First-principles data

crystal & space group & theory & C$_{abs}$/V of a small sphere in water (400–700 nm) [μm²/μm³] & C$_{abs}$/V of a small sphere in water (700–1350 nm) [μm²/μm³] \\
\hline
cubic Y$_4$PtAl & F$\bar{4}$3m & r2SCAN & 19 & 5.7 \\
tetragonal ScPd$_9$Sb$_2$ & P4/mmm & r2SCAN & 13 & 3.9 \\